triclinic Ga7N2P3As2 (space group P1, #1), N-site C (C_{N}) (site 2 of 2), site fraction 1/4; SevenNet-0 (machine-learned potential); substitution energy: 1.34 eV
orthorhombic Rh5Sn3 (space group Cmmm, #65), Sn-site In (In_{Sn}) (8-fold site), site fraction 1/12; DFT-PBEsol; substitution energy: 0.45 eV
monoclinic In3Ga2Al3As8 (space group Cm, #8), Al-site Sn (Sn_{Al}) (site 1 of 3), site fraction 1/9; SCAN+rVV10 (remark: doubtful: it includes the strain energy of another functional's geometry); substitution energy: 1.77 eV
cubic BaFeO3 (space group Pm-3m), Cd substituting for Fe, 1 in 7; DFT (r2SCAN) (remark: doubtful); substitution energy: 1.49 eV
trigonal Ag3In4Sn (space group P3m1, #156), In-site Pb (Pb_{In}) (next to 3 Ag and 9 In), site fraction 1/16; DFT (LDA) (remark: doubtful: it includes the strain energy of another functional's geometry); substitution energy: 0.30 eV
hexagonal perovskite BaNiO3, Ni-site Ti (Ti_{Ni}), site fraction 1/6; vdW-DF-cx; substitution energy: -6.73 eV
chalcopyrite CdGeAs2, Ge-site Ir (Ir_{Ge}), site fraction 1/8; DFT-PBEsol; substitution energy: 1.06 eV
cubic ordered Mg0.75Cd0.25S (space group P-43m, #215), S-site Te (Te_{S}), site fraction 1/16; DFT-PBEsol; substitution energy: 1.29 eV
trigonal La3RhAg2In3 (space group P31m, #157), In-site Sn (Sn_{In}), site fraction 1/9; r2SCAN+SOC; substitution energy: -0.36 eV
monoclinic In5S7 (space group C2/m, #12), S-site Br (Br_{S}) (site 3 of 4), site fraction 1/21; MS1 (remark: doubtful: it includes the strain energy of another functional's geometry); substitution energy: 0.18 eV
TiAgZn6 (space group P4/mmm), Mg substituting for Ti, 1 in 4; DFT (r2SCAN); substitution energy: 1.00 eV
orthorhombic Ti4BN2 (space group Cmcm, #63), N-site As (As_{N}), site fraction 1/12; vdW-DF-cx (remark: doubtful: it includes the strain energy of another functional's geometry); substitution energy: 5.93 eV
Pb3Sn2S4Se (space group C2), Cu substituting for Pb (site 3 of 3), 1 in 15; DFT (r2SCAN); substitution energy: 1.23 eV
monoclinic ScIn2AlN4 (space group P2/m, #10), Al-site Ge (Ge_{Al}), site fraction 1/4; SevenNet-0 (machine-learned potential); substitution energy: 3.27 eV
D019 WCo3, Co-site Ti (Ti_{Co}), site fraction 1/18; DFT-PBEsol; substitution energy: 0.70 eV
monoclinic HfSn3S8 (space group Pm, #6), Sn-site Nb (Nb_{Sn}) (site 2 of 3), site fraction 1/6; HSE06+D3(BJ) (remark: doubtful: it includes the strain energy of another functional's geometry); substitution energy: -1.62 eV
monoclinic Sr2ZnTeO6 (space group C2/m, #12), O-site F (F_{O}) (5-fold site), site fraction 1/24; DFT (r2SCAN); substitution energy: -0.08 eV
rhombohedral Ba4N2FBr (space group R-3m, #166), N-site S (S_{N}), site fraction 1/8; DFT (LDA) (remark: doubtful: it includes the strain energy of another functional's geometry); substitution energy: -2.05 eV
cubic ordered Mg0.5Zn0.5Ag (space group Fm-3m, #225), Mg-site Au (Au_{Mg}), site fraction 1/8; PET-MAD-S 1.6 (machine-learned potential); substitution energy: 0.57 eV
monoclinic InGa5AlAs7 (space group Cm, #8), As-site S (S_{As}) (site 7 of 7), site fraction 1/21; DFT-PBEsol (remark: doubtful); substitution energy: 0.26 eV
monoclinic NbWV2O8 (space group Cm, #8), O-site N (N_{O}) (site 4 of 8), site fraction 1/24; hybrid DFT (HSE06) (remark: doubtful: it includes the strain energy of another functional's geometry); substitution energy: 3.15 eV
ZrGa2-type TiAl2, Al-site Ru (Ru_{Al}) (site 1 of 3), site fraction 1/24; hybrid DFT (HSE06) (remark: doubtful: it includes the strain energy of another functional's geometry); substitution energy: -0.37 eV
monoclinic AgFeZr2F11 (space group C2/m, #12), Zr-site Lu (Lu_{Zr}), site fraction 1/4; DFT (r2SCAN) (remark: doubtful); substitution energy: -0.53 eV
tetragonal Ca4GeP (space group P4/mmm, #123), Ca-site Sc (Sc_{Ca}), site fraction 1/16; PET-OMAD-S (machine-learned potential); substitution energy: 0.60 eV
orthorhombic Ca3SiO (space group Imma, #74), Ca-site Pt (Pt_{Ca}) (11-fold site), site fraction 1/18; r2SCAN+rVV10; substitution energy: 1.58 eV
orthorhombic TaWMo2Se8 (space group Imm2, #44), Mo-site Al (Al_{Mo}), site fraction 1/4; MACE-MPA-0 (machine-learned potential) (remark: doubtful: it includes the strain energy of another functional's geometry); substitution energy: 1.83 eV
orthorhombic MgYCu (space group Pbcm, #57), Mg-site In (In_{Mg}), site fraction 1/8; r2SCAN+SOC; substitution energy: -0.89 eV
CsCl-type PdIn, In-site vanadium, site fraction 1/16; hybrid DFT (HSE06) (remark: doubtful: the run may have ended in a false, metastable or unconverged electronic or spin state); substitution energy: 0.61 eV
Al3P2Sb (space group P3m1), Si substituting for P (site 1 of 2), 1 in 18; PET-MAD-S 1.6 (machine-learned potential); substitution energy: 1.87 eV
zinc-blende ZnO, Zn-site Ge (Ge_{Zn}), site fraction 1/16; WC (remark: doubtful: it includes the strain energy of another functional's geometry); substitution energy: 1.74 eV
monoclinic In6GaP4As3 (space group Cm, #8), As-site S (S_{As}) (next to 4 In), site fraction 1/9; hybrid DFT (HSE06); substitution energy: 0.34 eV
L12 NbRu3, Nb-site Cd (Cd_{Nb}), site fraction 1/8; DFT (r2SCAN) (remark: doubtful); substitution energy: 2.95 eV